Relaxed structures from a DFT study of these cases:
- a 2-atom Re cluster on bare CoSi2(111), ending in a Si-Co-Si trilayer
- a single Re adatom on bare CoSi2(111), ending in a Si-Co-Si trilayer
- a 3-atom Re cluster on bare CoSi2(111), ending in a Si-Co-Si trilayer
- a 4-atom Re cluster on bare CoSi2(111), ending in a Si-Co-Si trilayer
- a 5-atom Re cluster on bare CoSi2(111), ending in a Si-Co-Si trilayer
- a 6-atom Re cluster on bare CoSi2(111), ending in a Si-Co-Si trilayer

They can include metastable forms and reference structures, such as a clean host or a free molecule. Learned potentials proposed many of the starting structures, and made any amorphous part.

A slab (Co27ReSi54, net moment 0.8 μB), relaxed in r2SCAN+rVV10 with the first 27 atoms held:
82
Lattice="11.2586 0 0 -5.6293 9.7502 0 0 0 26.1" pbc="T T F"
Si 0 0 2
Si 3.753 0 2
Si 7.506 0 2
Si -1.876 3.25 2
Si 1.876 3.25 2
Si 5.629 3.25 2
Si -3.753 6.5 2
Si 0 6.5 2
Si 3.753 6.5 2
Co 0 2.167 2.766
Co 3.753 2.167 2.766
Co 7.506 2.167 2.766
Co -1.876 5.417 2.766
Co 1.876 5.417 2.766
Co 5.629 5.417 2.766
Co -3.753 8.667 2.766
Co 0 8.667 2.766
Co 3.753 8.667 2.766
Si 1.876 1.083 3.532
Si 5.629 1.083 3.532
Si 9.382 1.083 3.532
Si 0 4.333 3.532
Si 3.753 4.333 3.532
Si 7.506 4.333 3.532
Si -1.876 7.584 3.532
Si 1.876 7.584 3.532
Si 5.629 7.584 3.532
Si 0 2.167 5.037
Si 3.752 2.167 5.032
Si 7.507 2.167 5.032
Si -1.875 5.416 5.036
Si 1.876 5.416 5.036
Si 5.629 5.407 5.02
Si -3.744 8.671 5.02
Si 0 8.665 5.032
Si 3.744 8.671 5.02
Co 5.629 1.083 5.844
Co 0 4.333 5.839
Co 1.879 1.075 5.858
Co 9.379 1.075 5.859
Co 3.762 4.335 5.858
Co 7.497 4.335 5.859
Co -1.882 7.59 5.859
Co 1.882 7.59 5.859
Co 5.63 7.583 5.853
Si 0 0.038 6.668
Si 3.76 0.004 6.667
Si 7.498 0.004 6.667
Si 1.881 3.247 6.657
Si 5.629 3.241 6.667
Si 9.378 3.247 6.657
Si -3.719 6.481 6.668
Si 0 6.505 6.657
Si 3.72 6.481 6.668
Si 5.631 7.582 7.985
Si 5.629 1.083 8.139
Si 0 4.333 8.126
Si 1.848 1.073 8.152
Si 9.411 1.073 8.152
Si 3.748 4.363 8.152
Si 7.511 4.363 8.152
Si -1.899 7.564 8.152
Si 1.9 7.564 8.152
Co 1.893 3.24 8.946
Co 9.366 3.24 8.946
Co 0 6.519 8.946
Co 5.629 3.252 8.963
Co 3.764 6.506 9.039
Co 7.495 6.506 9.039
Co -1.878 9.749 8.963
Co 1.878 9.749 8.963
Co 5.629 9.737 9.039
Si 0 2.201 9.581
Si 3.762 2.161 9.585
Si 7.496 2.161 9.586
Si -1.846 5.399 9.581
Si 1.847 5.399 9.581
Si 0 8.678 9.586
Si 5.63 5.213 9.894
Si -3.576 8.768 9.894
Si 3.576 8.769 9.895
Re 5.629 7.583 10.286

A slab (Co27ReSi54, net moment 0.7 μB), relaxed in RPBE with the first 27 atoms held:
82
Lattice="11.2586 0 0 -5.6293 9.7502 0 0 0 26.1" pbc="T T F"
Si 0 0 2
Si 3.753 0 2
Si 7.506 0 2
Si -1.876 3.25 2
Si 1.876 3.25 2
Si 5.629 3.25 2
Si -3.753 6.5 2
Si 0 6.5 2
Si 3.753 6.5 2
Co 0 2.167 2.766
Co 3.753 2.167 2.766
Co 7.506 2.167 2.766
Co -1.876 5.417 2.766
Co 1.876 5.417 2.766
Co 5.629 5.417 2.766
Co -3.753 8.667 2.766
Co 0 8.667 2.766
Co 3.753 8.667 2.766
Si 1.876 1.083 3.532
Si 5.629 1.083 3.532
Si 9.382 1.083 3.532
Si 0 4.333 3.532
Si 3.753 4.333 3.532
Si 7.506 4.333 3.532
Si -1.876 7.584 3.532
Si 1.876 7.584 3.532
Si 5.629 7.584 3.532
Si 0 2.167 5.063
Si 3.752 2.167 5.061
Si 7.506 2.167 5.061
Si -1.876 5.416 5.063
Si 1.876 5.416 5.063
Si 5.629 5.408 5.056
Si -3.745 8.671 5.056
Si 0 8.666 5.061
Si 3.745 8.671 5.056
Co 1.879 1.078 5.928
Co 5.629 1.083 5.915
Co 9.379 1.078 5.928
Co 0 4.333 5.913
Co 3.759 4.334 5.928
Co 7.5 4.334 5.928
Co -1.88 7.589 5.928
Co 1.88 7.589 5.928
Co 5.629 7.583 5.946
Si 0 0.038 6.779
Si 3.759 0.004 6.778
Si 7.499 0.004 6.778
Si 1.881 3.247 6.777
Si 5.629 3.242 6.778
Si 9.377 3.247 6.777
Si -3.72 6.481 6.779
Si 0 6.506 6.777
Si 3.72 6.481 6.779
Si 5.629 7.583 8.142
Si 0 4.333 8.243
Si 1.848 1.071 8.265
Si 5.629 1.083 8.255
Si 9.411 1.071 8.265
Si 3.749 4.365 8.265
Si 7.509 4.365 8.265
Si -1.902 7.565 8.265
Si 1.902 7.565 8.265
Co 1.898 3.237 9.115
Co 9.36 3.237 9.116
Co 5.629 3.255 9.122
Co 0 6.526 9.115
Co -1.881 9.748 9.122
Co 1.881 9.748 9.122
Co 3.757 6.502 9.203
Co 7.502 6.502 9.203
Co 5.629 9.746 9.203
Si 0 2.212 9.785
Si 3.767 2.159 9.789
Si 7.492 2.159 9.789
Si -1.837 5.394 9.785
Si 1.837 5.394 9.785
Si 0 8.683 9.789
Si 5.629 5.212 10.097
Si -3.576 8.769 10.097
Si 3.575 8.769 10.097
Re 5.629 7.583 10.503

A slab (Co27Re2Si54), relaxed in r2SCAN+rVV10 with the first 27 atoms held:
83
Lattice="11.2586 0 0 -5.6293 9.7502 0 0 0 26.1" pbc="T T F"
Si 0 0 2
Si 3.753 0 2
Si 7.506 0 2
Si -1.876 3.25 2
Si 1.876 3.25 2
Si 5.629 3.25 2
Si -3.753 6.5 2
Si 0 6.5 2
Si 3.753 6.5 2
Co 0 2.167 2.766
Co 3.753 2.167 2.766
Co 7.506 2.167 2.766
Co -1.876 5.417 2.766
Co 1.876 5.417 2.766
Co 5.629 5.417 2.766
Co -3.753 8.667 2.766
Co 0 8.667 2.766
Co 3.753 8.667 2.766
Si 1.876 1.083 3.532
Si 5.629 1.083 3.532
Si 9.382 1.083 3.532
Si 0 4.333 3.532
Si 3.753 4.333 3.532
Si 7.506 4.333 3.532
Si -1.876 7.584 3.532
Si 1.876 7.584 3.532
Si 5.629 7.584 3.532
Si -0.006 2.168 5.031
Si 3.747 2.167 5.034
Si 7.507 2.166 5.029
Si -1.885 5.417 5.028
Si 1.863 5.424 5.029
Si 5.625 5.421 5.034
Si -3.76 8.671 5.035
Si -0.005 8.674 5.029
Si 3.749 8.671 5.031
Co 9.382 1.083 5.85
Co -0.01 4.339 5.844
Co -1.878 7.584 5.84
Co 1.866 7.589 5.844
Co 1.877 1.087 5.857
Co 5.627 1.088 5.854
Co 3.741 4.34 5.85
Co 7.5 4.333 5.854
Co 5.626 7.581 5.857
Si 1.861 3.253 6.639
Si 5.625 3.252 6.629
Si -3.75 6.501 6.642
Si -0.002 6.501 6.645
Si 3.743 6.511 6.638
Si -1.876 9.747 6.642
Si 7.508 0.003 6.657
Si 11.256 0.001 6.673
Si 9.38 3.246 6.657
Si 1.853 1.105 8.149
Si 5.641 1.079 8.14
Si 9.375 1.087 8.137
Si -0.024 4.326 8.122
Si 7.515 4.325 8.14
Si 3.719 4.353 8.125
Si -1.878 7.584 8.127
Si 1.871 7.608 8.121
Si 5.599 7.593 8.149
Co 5.593 3.271 8.909
Co -3.759 6.521 8.93
Co 0.005 6.497 8.939
Co -1.898 9.745 8.931
Co 11.253 0.003 8.973
Co -1.877 3.258 8.959
Co 1.844 3.27 8.988
Co 3.719 6.518 8.987
Co 1.869 9.746 8.959
Si -0.044 2.141 9.636
Si 7.499 2.17 9.589
Si -1.895 5.426 9.582
Si -3.769 8.676 9.577
Si -0.017 8.678 9.582
Si 3.752 8.718 9.637
Si 3.835 2.072 9.663
Si 5.752 5.392 9.662
Si 1.775 5.475 9.742
Re 2.715 3.625 11.15
Re 3.847 5.588 11.15

A slab (Co27Re2Si54, net moment 2.8 μB), relaxed in r2SCAN+rVV10 with the first 27 atoms held:
83
Lattice="11.2586 0 0 -5.6293 9.7502 0 0 0 26.1" pbc="T T F"
Si 0 0 2
Si 3.753 0 2
Si 7.506 0 2
Si -1.876 3.25 2
Si 1.876 3.25 2
Si 5.629 3.25 2
Si -3.753 6.5 2
Si 0 6.5 2
Si 3.753 6.5 2
Co 0 2.167 2.766
Co 3.753 2.167 2.766
Co 7.506 2.167 2.766
Co -1.876 5.417 2.766
Co 1.876 5.417 2.766
Co 5.629 5.417 2.766
Co -3.753 8.667 2.766
Co 0 8.667 2.766
Co 3.753 8.667 2.766
Si 1.876 1.083 3.532
Si 5.629 1.083 3.532
Si 9.382 1.083 3.532
Si 0 4.333 3.532
Si 3.753 4.333 3.532
Si 7.506 4.333 3.532
Si -1.876 7.584 3.532
Si 1.876 7.584 3.532
Si 5.629 7.584 3.532
Si 0 2.166 5.036
Si 3.753 2.164 5.041
Si 7.506 2.167 5.035
Si -1.876 5.41 5.023
Si 1.874 5.418 5.041
Si 5.632 5.418 5.041
Si -3.758 8.67 5.023
Si 0.006 8.67 5.023
Si 3.753 8.667 5.036
Co 9.383 1.083 5.848
Co 3.753 4.333 5.84
Co -1.876 7.583 5.831
Co 1.871 1.074 5.857
Co 5.635 1.075 5.857
Co -0.01 4.332 5.857
Co 7.516 4.332 5.857
Co 1.872 7.593 5.857
Co 5.634 7.593 5.857
Si 3.753 0.014 6.668
Si 7.514 0.005 6.675
Si 11.251 0.005 6.676
Si 1.871 3.247 6.652
Si 5.635 3.247 6.652
Si 9.382 3.24 6.675
Si 0.012 6.493 6.668
Si 3.753 6.506 6.651
Si 7.493 6.493 6.668
Si -1.877 7.582 8.024
Si 9.383 1.083 8.148
Si 3.753 4.333 8.139
Si 1.903 1.074 8.155
Si 5.605 1.074 8.154
Si 0.005 4.36 8.155
Si 7.502 4.36 8.154
Si 1.856 7.566 8.155
Si 5.651 7.566 8.155
Co 1.866 3.243 8.94
Co 5.641 3.243 8.94
Co 3.753 6.513 8.939
Co -1.876 3.256 8.981
Co -3.734 6.51 8.996
Co -0.019 6.511 8.996
Co -5.623 9.747 8.982
Co -1.876 9.728 8.996
Co 1.872 9.747 8.982
Si -0.001 2.167 9.593
Si 3.754 2.185 9.586
Si 7.508 2.166 9.593
Si 1.892 5.408 9.586
Si 5.614 5.407 9.586
Si 3.753 8.668 9.593
Si -1.877 5.285 9.818
Si -3.868 8.732 9.819
Si 0.117 8.733 9.819
Re -1.874 7.585 10.546
Re -1.854 7.598 12.813

A slab (Co27Re2Si54, net moment 0.2 μB), relaxed in r2SCAN+rVV10 with the first 27 atoms held:
83
Lattice="11.2586 0 0 -5.6293 9.7502 0 0 0 26.1" pbc="T T F"
Si 0 0 2
Si 3.753 0 2
Si 7.506 0 2
Si -1.876 3.25 2
Si 1.876 3.25 2
Si 5.629 3.25 2
Si -3.753 6.5 2
Si 0 6.5 2
Si 3.753 6.5 2
Co 0 2.167 2.766
Co 3.753 2.167 2.766
Co 7.506 2.167 2.766
Co -1.876 5.417 2.766
Co 1.876 5.417 2.766
Co 5.629 5.417 2.766
Co -3.753 8.667 2.766
Co 0 8.667 2.766
Co 3.753 8.667 2.766
Si 1.876 1.083 3.532
Si 5.629 1.083 3.532
Si 9.382 1.083 3.532
Si 0 4.333 3.532
Si 3.753 4.333 3.532
Si 7.506 4.333 3.532
Si -1.876 7.584 3.532
Si 1.876 7.584 3.532
Si 5.629 7.584 3.532
Si -0.055 2.198 5.032
Si 3.744 2.169 5.026
Si 7.513 2.187 5.026
Si -1.891 5.401 5.026
Si 1.872 5.406 5.031
Si 5.629 5.417 5.03
Si -3.76 8.673 5.026
Si 0.018 8.656 5.012
Si 3.76 8.676 5.032
Co 1.824 1.114 5.813
Co 5.646 1.067 5.846
Co -1.854 7.577 5.846
Co 1.884 7.579 5.849
Co 9.361 1.097 5.875
Co -0.022 4.345 5.875
Co 3.753 4.314 5.853
Co 7.499 4.337 5.877
Co 5.646 7.593 5.853
Si 3.71 0.025 6.539
Si 3.776 6.487 6.622
Si 11.233 0.007 6.665
Si 1.857 3.268 6.665
Si 5.634 3.264 6.674
Si 9.366 3.259 6.723
Si 0.028 6.497 6.67
Si 7.496 6.489 6.674
Si 1.893 9.728 6.67
Si 5.631 1.119 8.033
Si -1.907 7.564 8.033
Si 1.797 1.129 8.09
Si 3.78 4.296 8.136
Si 1.928 7.554 8.095
Si 5.675 7.578 8.136
Si 9.331 1.103 8.176
Si 7.478 4.349 8.175
Si -0.042 4.368 8.176
Co 3.623 0.075 8.774
Co 3.798 6.474 8.905
Co 11.227 0.038 8.974
Co 5.635 3.198 9.027
Co 1.828 3.258 8.974
Co -3.705 6.521 9.027
Co 0.034 6.519 9.036
Co 1.877 9.712 9.036
Co 9.333 3.278 9.054
Si -0.053 2.197 9.619
Si 1.936 5.404 9.551
Si 5.641 5.41 9.576
Si 3.793 8.621 9.551
Si 3.657 2.248 9.7
Si -3.872 8.709 9.7
Si 7.493 2.154 9.777
Si -1.872 5.434 9.777
Si 0.798 8.206 10.234
Re 5.383 0.605 10.334
Re -1.585 8.036 10.334

A slab (Co27Re2Si54), relaxed in RPBE with the first 27 atoms held:
83
Lattice="11.2586 0 0 -5.6293 9.7502 0 0 0 26.1" pbc="T T F"
Si 0 0 2
Si 3.753 0 2
Si 7.506 0 2
Si -1.876 3.25 2
Si 1.876 3.25 2
Si 5.629 3.25 2
Si -3.753 6.5 2
Si 0 6.5 2
Si 3.753 6.5 2
Co 0 2.167 2.766
Co 3.753 2.167 2.766
Co 7.506 2.167 2.766
Co -1.876 5.417 2.766
Co 1.876 5.417 2.766
Co 5.629 5.417 2.766
Co -3.753 8.667 2.766
Co 0 8.667 2.766
Co 3.753 8.667 2.766
Si 1.876 1.083 3.532
Si 5.629 1.083 3.532
Si 9.382 1.083 3.532
Si 0 4.333 3.532
Si 3.753 4.333 3.532
Si 7.506 4.333 3.532
Si -1.876 7.584 3.532
Si 1.876 7.584 3.532
Si 5.629 7.584 3.532
Si -0.005 2.168 5.062
Si 3.747 2.155 5.07
Si 7.511 2.163 5.062
Si -1.871 5.436 5.053
Si 1.861 5.425 5.061
Si 5.636 5.427 5.07
Si -3.763 8.672 5.064
Si -0.014 8.653 5.054
Si 3.749 8.67 5.062
Co 1.873 1.088 5.935
Co 5.628 1.06 5.917
Co 9.384 1.082 5.93
Co -0.007 4.342 5.915
Co 3.744 4.339 5.911
Co 7.525 4.346 5.917
Co -1.893 7.593 5.94
Co 1.866 7.585 5.915
Co 5.623 7.584 5.935
Si 5.638 3.245 6.671
Si 3.744 0.006 6.793
Si -1.867 3.248 6.775
Si 1.866 3.256 6.757
Si -0.01 6.506 6.77
Si 3.742 6.506 6.757
Si 7.496 6.505 6.793
Si -5.628 9.749 6.797
Si 1.883 9.743 6.775
Si 5.646 1.048 8.244
Si -0.008 4.33 8.232
Si 3.74 4.341 8.237
Si 7.545 4.337 8.244
Si 1.875 7.592 8.232
Si 1.857 1.118 8.272
Si 9.382 1.083 8.264
Si -1.901 7.597 8.282
Si 5.59 7.582 8.272
Co 5.648 3.239 8.965
Co 3.72 0.037 9.146
Co -1.851 3.264 9.134
Co -0.002 6.501 9.114
Co 7.457 6.51 9.146
Co -5.626 9.748 9.147
Co 1.877 9.721 9.134
Co 1.857 3.284 9.158
Co 3.714 6.5 9.158
Si -0.028 2.135 9.845
Si 7.513 2.162 9.768
Si -1.912 5.435 9.81
Si -3.761 8.671 9.825
Si -0.034 8.688 9.81
Si 3.766 8.706 9.845
Si 3.887 2.17 9.9
Si 5.693 5.299 9.9
Si 1.765 5.481 9.97
Re 2.672 3.654 11.41
Re 3.801 5.608 11.41

A slab (Co27Re2Si54, net moment 2.9 μB), relaxed in RPBE with the first 27 atoms held:
83
Lattice="11.2586 0 0 -5.6293 9.7502 0 0 0 26.1" pbc="T T F"
Si 0 0 2
Si 3.753 0 2
Si 7.506 0 2
Si -1.876 3.25 2
Si 1.876 3.25 2
Si 5.629 3.25 2
Si -3.753 6.5 2
Si 0 6.5 2
Si 3.753 6.5 2
Co 0 2.167 2.766
Co 3.753 2.167 2.766
Co 7.506 2.167 2.766
Co -1.876 5.417 2.766
Co 1.876 5.417 2.766
Co 5.629 5.417 2.766
Co -3.753 8.667 2.766
Co 0 8.667 2.766
Co 3.753 8.667 2.766
Si 1.876 1.083 3.532
Si 5.629 1.083 3.532
Si 9.382 1.083 3.532
Si 0 4.333 3.532
Si 3.753 4.333 3.532
Si 7.506 4.333 3.532
Si -1.876 7.584 3.532
Si 1.876 7.584 3.532
Si 5.629 7.584 3.532
Si -0.001 2.166 5.064
Si 3.753 2.166 5.067
Si 7.506 2.166 5.064
Si -1.876 5.408 5.056
Si 1.876 5.417 5.067
Si 5.63 5.417 5.067
Si -3.761 8.671 5.056
Si 0.008 8.671 5.057
Si 3.753 8.667 5.064
Co 1.872 1.078 5.928
Co 5.634 1.078 5.928
Co 9.382 1.083 5.922
Co -0.007 4.332 5.928
Co 3.753 4.333 5.915
Co 7.513 4.332 5.928
Co -1.876 7.583 5.911
Co 1.874 7.59 5.928
Co 5.632 7.59 5.928
Si 3.753 0.015 6.781
Si 7.513 0.004 6.79
Si 11.251 0.004 6.79
Si 1.872 3.247 6.777
Si 5.634 3.247 6.777
Si 9.382 3.242 6.79
Si 0.013 6.493 6.781
Si 3.753 6.506 6.777
Si 7.492 6.492 6.781
Si -1.877 7.583 8.164
Si 1.901 1.074 8.267
Si 5.605 1.074 8.267
Si 9.382 1.083 8.267
Si 3.753 4.333 8.256
Si 0.004 4.359 8.267
Si 7.502 4.359 8.267
Si 1.857 7.567 8.267
Si 5.649 7.567 8.267
Co 1.861 3.241 9.115
Co 5.645 3.241 9.115
Co -1.876 3.259 9.143
Co 3.753 6.518 9.114
Co -5.621 9.746 9.143
Co 1.869 9.746 9.143
Co -3.736 6.51 9.157
Co -0.017 6.51 9.157
Co -1.876 9.731 9.157
Si -0.005 2.164 9.803
Si 3.753 2.191 9.793
Si 7.511 2.164 9.803
Si 1.897 5.405 9.793
Si 5.608 5.405 9.793
Si 3.753 8.673 9.803
Si -1.877 5.282 10.02
Si -3.871 8.734 10.02
Si 0.118 8.735 10.021
Re -1.875 7.584 10.781
Re -1.866 7.591 13.06

A slab (Co27Re3Si54, net moment 2.9 μB), relaxed in r2SCAN+rVV10 with the first 27 atoms held:
84
Lattice="11.2586 0 0 -5.6293 9.7502 0 0 0 26.1" pbc="T T F"
Si 0 0 2
Si 3.753 0 2
Si 7.506 0 2
Si -1.876 3.25 2
Si 1.876 3.25 2
Si 5.629 3.25 2
Si -3.753 6.5 2
Si 0 6.5 2
Si 3.753 6.5 2
Co 0 2.167 2.766
Co 3.753 2.167 2.766
Co 7.506 2.167 2.766
Co -1.876 5.417 2.766
Co 1.876 5.417 2.766
Co 5.629 5.417 2.766
Co -3.753 8.667 2.766
Co 0 8.667 2.766
Co 3.753 8.667 2.766
Si 1.876 1.083 3.532
Si 5.629 1.083 3.532
Si 9.382 1.083 3.532
Si 0 4.333 3.532
Si 3.753 4.333 3.532
Si 7.506 4.333 3.532
Si -1.876 7.584 3.532
Si 1.876 7.584 3.532
Si 5.629 7.584 3.532
Si -0.03 2.18 5.032
Si 3.753 2.167 5.021
Si 7.535 2.18 5.032
Si -1.876 5.417 4.994
Si 1.85 5.436 5.032
Si 5.655 5.436 5.032
Si -3.756 8.635 5.032
Si 0.003 8.635 5.032
Si 3.752 8.667 5.03
Co 1.859 1.074 5.822
Co 5.646 1.074 5.822
Co 3.752 4.353 5.822
Co 9.382 1.09 5.889
Co -0.044 4.359 5.852
Co 7.549 4.359 5.852
Co -1.877 7.533 5.852
Co 1.87 7.58 5.889
Co 5.635 7.58 5.889
Si 1.831 3.276 6.555
Si 5.675 3.277 6.553
Si -1.877 9.698 6.553
Si 9.382 3.243 6.724
Si 0.006 6.504 6.724
Si 7.499 6.504 6.724
Si 3.753 6.557 6.667
Si 1.925 9.722 6.667
Si 5.58 9.722 6.667
Si 1.723 0.997 8.024
Si 5.781 0.996 8.024
Si 3.751 4.509 8.024
Si -0.023 4.346 8.144
Si 7.528 4.347 8.144
Si -1.877 7.557 8.144
Si 9.382 1.073 8.2
Si 1.885 7.589 8.2
Si 5.619 7.589 8.201
Si 3.753 2.167 8.615
Co 1.833 3.275 8.85
Co 5.673 3.275 8.846
Co -1.876 9.7 8.845
Co 0.015 0.01 9.044
Co 7.49 0.009 9.045
Co 3.752 6.482 9.044
Co -1.877 3.249 9.056
Co 0.001 6.501 9.056
Co 7.504 6.501 9.056
Si -1.877 5.417 9.633
Si 3.753 8.667 9.618
Si -0.011 2.182 9.76
Si 7.516 2.181 9.76
Si 1.858 5.419 9.761
Si 5.647 5.419 9.761
Si -3.746 8.65 9.76
Si -0.008 8.651 9.76
Re 2.36 1.358 10.409
Re 5.143 1.363 10.409
Re 3.756 3.778 10.409

A slab (Co27Re3Si54), relaxed in r2SCAN+rVV10 with the first 27 atoms held:
84
Lattice="11.2586 0 0 -5.6293 9.7502 0 0 0 26.1" pbc="T T F"
Si 0 0 2
Si 3.753 0 2
Si 7.506 0 2
Si -1.876 3.25 2
Si 1.876 3.25 2
Si 5.629 3.25 2
Si -3.753 6.5 2
Si 0 6.5 2
Si 3.753 6.5 2
Co 0 2.167 2.766
Co 3.753 2.167 2.766
Co 7.506 2.167 2.766
Co -1.876 5.417 2.766
Co 1.876 5.417 2.766
Co 5.629 5.417 2.766
Co -3.753 8.667 2.766
Co 0 8.667 2.766
Co 3.753 8.667 2.766
Si 1.876 1.083 3.532
Si 5.629 1.083 3.532
Si 9.382 1.083 3.532
Si 0 4.333 3.532
Si 3.753 4.333 3.532
Si 7.506 4.333 3.532
Si -1.876 7.584 3.532
Si 1.876 7.584 3.532
Si 5.629 7.584 3.532
Si 5.623 5.424 4.946
Si 0.007 2.154 5.022
Si 3.753 2.175 5.022
Si 7.519 2.154 5.023
Si -1.881 5.399 5.045
Si 1.822 5.434 5.014
Si -3.741 8.668 5.029
Si 0.002 8.666 5.022
Si 3.758 8.674 5.03
Co 3.744 4.4 5.798
Co 1.911 1.075 5.864
Co 5.649 1.079 5.895
Co 9.388 1.085 5.856
Co -0.016 4.323 5.885
Co 7.438 4.308 5.916
Co 5.644 7.545 5.874
Co -1.843 7.583 5.867
Co 1.847 7.604 5.88
Si 1.829 3.216 6.613
Si -3.66 6.545 6.632
Si 3.682 6.591 6.584
Si -5.604 9.744 6.626
Si -1.861 3.231 6.676
Si 5.528 3.198 6.666
Si 0.007 6.482 6.716
Si -1.88 9.714 6.696
Si 1.919 9.742 6.682
Co 5.62 5.459 7.324
Si 3.401 4.469 7.925
Si 5.599 1.045 8.072
Si 9.439 1.049 8.113
Si 1.936 1.064 8.15
Si 7.554 4.315 8.1
Si 0.008 4.314 8.197
Si -1.866 7.564 8.182
Si 1.886 7.563 8.198
Si 5.683 7.644 8.16
Co -5.589 9.746 8.938
Co -1.824 3.182 9.049
Co 3.832 6.376 8.979
Co -0.009 6.497 9.043
Co 7.502 6.452 8.954
Co 1.954 9.713 9.042
Co 1.979 3.253 9.079
Co -1.833 9.702 9.069
Re 5.141 3.529 9.173
Si 3.838 8.591 9.548
Si 0.104 2.135 9.572
Si -3.743 8.65 9.555
Si -1.863 5.411 9.738
Si 1.82 5.461 9.679
Si 0.041 8.621 9.767
Si 3.467 1.94 10.076
Si 5.684 5.766 10.085
Si 8.202 1.748 10.238
Re 5.843 1.355 10.358
Re 7.367 3.965 10.387

A slab (Co27Re3Si54, net moment 2 μB), relaxed in RPBE with the first 27 atoms held:
84
Lattice="11.2586 0 0 -5.6293 9.7502 0 0 0 26.1" pbc="T T F"
Si 0 0 2
Si 3.753 0 2
Si 7.506 0 2
Si -1.876 3.25 2
Si 1.876 3.25 2
Si 5.629 3.25 2
Si -3.753 6.5 2
Si 0 6.5 2
Si 3.753 6.5 2
Co 0 2.167 2.766
Co 3.753 2.167 2.766
Co 7.506 2.167 2.766
Co -1.876 5.417 2.766
Co 1.876 5.417 2.766
Co 5.629 5.417 2.766
Co -3.753 8.667 2.766
Co 0 8.667 2.766
Co 3.753 8.667 2.766
Si 1.876 1.083 3.532
Si 5.629 1.083 3.532
Si 9.382 1.083 3.532
Si 0 4.333 3.532
Si 3.753 4.333 3.532
Si 7.506 4.333 3.532
Si -1.876 7.584 3.532
Si 1.876 7.584 3.532
Si 5.629 7.584 3.532
Si -1.876 5.416 5.012
Si -0.028 2.183 5.063
Si 3.752 2.167 5.064
Si 7.533 2.183 5.063
Si 1.849 5.432 5.063
Si 5.657 5.432 5.063
Si -3.753 8.635 5.063
Si -0.001 8.635 5.063
Si 3.752 8.667 5.061
Co 1.854 1.07 5.896
Co 5.652 1.071 5.896
Co -0.053 4.364 5.921
Co 3.753 4.359 5.897
Co 7.559 4.364 5.92
Co -1.877 7.522 5.92
Co 9.382 1.091 5.966
Co 1.87 7.58 5.966
Co 5.636 7.58 5.965
Si 1.829 3.277 6.667
Si 5.677 3.277 6.666
Si -1.877 9.695 6.665
Si 9.382 3.237 6.841
Si 0.011 6.506 6.841
Si 7.494 6.506 6.84
Si 3.753 6.562 6.783
Si 1.93 9.719 6.783
Si 5.576 9.719 6.783
Si 1.727 0.999 8.145
Si 5.778 0.998 8.145
Si 3.752 4.506 8.145
Si 9.382 1.069 8.325
Si -0.032 4.352 8.253
Si 7.537 4.352 8.253
Si -1.877 7.546 8.252
Si 1.888 7.591 8.324
Si 5.617 7.591 8.324
Si 3.752 2.167 8.779
Co 1.811 3.288 9.002
Co 5.694 3.288 8.999
Co -1.876 9.674 8.998
Co 0.016 0.01 9.225
Co 7.489 0.01 9.226
Co 9.382 3.245 9.226
Co 0.004 6.503 9.226
Co 3.753 6.482 9.225
Co 7.501 6.503 9.225
Si -1.877 5.417 9.844
Si 3.753 8.667 9.825
Si -0.014 2.186 9.984
Si 7.519 2.187 9.984
Si 1.852 5.42 9.985
Si 5.653 5.42 9.984
Si -3.743 8.644 9.984
Si -0.011 8.645 9.984
Re 2.352 1.354 10.594
Re 5.151 1.359 10.594
Re 3.755 3.787 10.594

A slab (Co27Re4Si54, net moment 2.8 μB), relaxed in r2SCAN+rVV10 with the first 27 atoms held:
85
Lattice="11.2586 0 0 -5.6293 9.7502 0 0 0 26.1" pbc="T T F"
Si 0 0 2
Si 3.753 0 2
Si 7.506 0 2
Si -1.876 3.25 2
Si 1.876 3.25 2
Si 5.629 3.25 2
Si -3.753 6.5 2
Si 0 6.5 2
Si 3.753 6.5 2
Co 0 2.167 2.766
Co 3.753 2.167 2.766
Co 7.506 2.167 2.766
Co -1.876 5.417 2.766
Co 1.876 5.417 2.766
Co 5.629 5.417 2.766
Co -3.753 8.667 2.766
Co 0 8.667 2.766
Co 3.753 8.667 2.766
Si 1.876 1.083 3.532
Si 5.629 1.083 3.532
Si 9.382 1.083 3.532
Si 0 4.333 3.532
Si 3.753 4.333 3.532
Si 7.506 4.333 3.532
Si -1.876 7.584 3.532
Si 1.876 7.584 3.532
Si 5.629 7.584 3.532
Si 0.001 2.166 5.033
Si 3.743 2.169 5.03
Si 7.518 2.169 5.03
Si -1.872 5.404 5.03
Si 1.874 5.405 5.03
Si 5.63 5.416 5.037
Si -3.76 8.674 5.03
Si 0.001 8.666 5.015
Si 3.762 8.675 5.03
Co 5.631 1.079 5.842
Co -1.872 7.584 5.842
Co 1.874 7.585 5.841
Co 1.871 1.086 5.856
Co 9.39 1.087 5.856
Co 0.001 4.324 5.856
Co 3.736 4.322 5.854
Co 7.525 4.322 5.854
Co 5.63 7.604 5.854
Si 3.729 0.014 6.64
Si 7.532 0.014 6.64
Si 5.63 3.277 6.646
Si 0.001 6.47 6.64
Si 3.777 6.486 6.645
Si 7.482 6.486 6.646
Si 0.001 0.015 6.689
Si -1.862 3.242 6.688
Si 1.864 3.241 6.689
Si 5.63 1.153 8.034
Si -1.937 7.547 8.034
Si 1.939 7.547 8.034
Si 1.884 1.079 8.146
Si 9.376 1.079 8.146
Si 0.001 4.341 8.146
Si 3.764 4.338 8.149
Si 5.63 7.571 8.149
Si 7.497 4.338 8.15
Co 0.001 0.009 9.004
Co 3.747 0.003 8.968
Co 7.514 0.003 8.969
Co -1.866 3.244 9.004
Co 1.869 3.244 9.004
Co 5.631 3.256 8.97
Co 0.001 6.491 8.969
Co 3.759 6.496 8.968
Co 7.501 6.496 8.97
Si 0.001 8.666 9.349
Si 5.63 5.416 9.506
Si 0.001 2.166 9.59
Si 3.695 2.256 9.776
Si 7.566 2.256 9.776
Si -1.924 5.32 9.776
Si 1.926 5.32 9.777
Si -3.859 8.672 9.776
Si 3.862 8.672 9.777
Re 5.63 0.98 10.523
Re -1.786 7.634 10.523
Re 1.789 7.634 10.522
Re 0.002 8.665 11.866
